| formula | system | functional | remark | result |
|---|---|---|---|---|
| a-Si3N4 with 4.3 NH2/nm² and 4.3 NH/nm² | inhibitor layer of isopropanol (bound by iPrOH → C3H7O* + H*, opening a bond of the surface), lateral cell area 1.16 nm², 0.9 molecules per square nanometre | r²SCAN+rVV10 | one patch of a glass that a learned potential made; sensitive to the site; the slab has a lower form; this layer may not form | mean length of the O-Si bonds to the surface 1.66 Å; mean Bader charge of a molecule's largest adsorbed fragment -0.86 e; change in the cell's dipole moment from the uninhibited surface (positive if its positive end points outward) 0.13 e Å |
| Si(100)-2×1:H, with a single H on every dimer atom | full inhibitor layer of ethanol (bound by EtOH → C2H5O* + H*, opening a bond of the surface), lateral cell area 1.18 nm², 3.4 molecules per square nanometre | r²SCAN+rVV10 | this layer may not form | mean length of the O-Si bonds to the surface 1.65 Å; change in the cell's dipole moment from the uninhibited surface (positive if its positive end points outward) 0.42 e Å |
| amorphous SiO2 surface with an OH density of 4.1 nm⁻² | inhibitor layer of hexafluoroacetylacetone (enol) (bound by Hhfac + OH* → C5HO2F6* + H2O), lateral cell area 1.45 nm², 0.7 molecules per square nanometre | r²SCAN+rVV10 | one patch of a glass that a learned potential made; the slab has a lower form; this layer may not form | mean length of the O-Si bonds to the surface 1.65 Å; mean Bader charge of a molecule's largest adsorbed fragment -0.86 e; change in the cell's dipole moment from the uninhibited surface (positive if its positive end points outward) -0.20 e Å |